First-principles data

[MACE-MPA-0 (machine-learned potential)] tetragonal Ag₂Al₂Ba in I4/mmm, neutral vacancy on the silver sublattice, 25-atom supercell, referenced to the pure elements: formation energy E_f = 0.9 eV
[DFT-HSE06] monoclinic C₂MoW₃ in P2/m, neutral vacancy on the carbon sublattice (site 2 of 4), 36-atom supercell, referenced to the pure elements (remark: doubtful: it includes the strain energy of another functional's geometry): formation energy E_f = 0.8 eV
[DFT-r2SCAN] monoclinic As₃Ga₃InN in Pm, neutral vacancy on the arsenic sublattice (next to 2 Ga and 2 In), 32-atom supercell, referenced to the pure elements: formation energy E_f = 1.6 eV
[DFT-HSE06] monoclinic AgO₇P₂Sc in C2, neutral copper at an interstitial site, 33-atom supercell, referenced to the pure elements (remark: doubtful: it includes the strain energy of another functional's geometry): formation energy E_f = 4.4 eV
[DFT-r2SCAN] tetragonal Fe₄Ga₄Y₃ in I-42m, neutral vacancy on the yttrium sublattice, 33-atom supercell, referenced to the pure elements (remark: doubtful: the cells may differ in a second way, such as a distortion that only some of them made, so their differences needn't come from the stated change): formation energy E_f = 2.1 eV
[DFT-r2SCAN] tetragonal Ba₂FeO₆Ta in P4/mmm, neutral vacancy on the oxygen sublattice (next to 1 Fe and 1 Ta), 30-atom supercell, referenced to the pure elements (remark: not the ground state; doubtful: the run may have ended in a false, metastable or unconverged electronic or spin state): formation energy E_f = 4.9 eV
[DFT-r2SCAN] trigonal MoN₆Ta₂W₃ in P3m1, neutral vacancy on the nitrogen sublattice (next to 4 W), 48-atom supercell, referenced to the pure elements: formation energy E_f = 0.9 eV
[r2SCAN+rVV10] monoclinic Pb₄S₃Te in Pm, neutral vacancy on the lead sublattice (site 1 of 4), 32-atom supercell, referenced to the pure elements: formation energy E_f = 2.5 eV
[r2SCAN+SOC] orthorhombic NaPd₃Si₂ in Imm2, neutral vacancy on the silicon sublattice (site 1 of 2), 36-atom supercell, referenced to the pure elements (remark: doubtful: it includes the strain energy of another functional's geometry): formation energy E_f = 2.0 eV
[optPBE-vdW] cubic OSc₃Zn in Pm-3m, neutral vacancy on the scandium sublattice, 40-atom supercell, referenced to the pure elements: formation energy E_f = 1.6 eV
[r2SCAN-L] TiSnTaS6 in Cm, neutral Sn interstitial, 27-atom cell, from the pure elements (remark: doubtful: it includes the strain energy of another functional's geometry): formation energy E_f = 1.4 eV
[DFT-HSE06] tetragonal Ag₃Au in I4/mmm, neutral vacancy on the silver sublattice (site 2 of 2), Au-rich case, periodic cell with 32 atoms (remark: doubtful: it includes the strain energy of another functional's geometry): formation energy E_f = 0.8 eV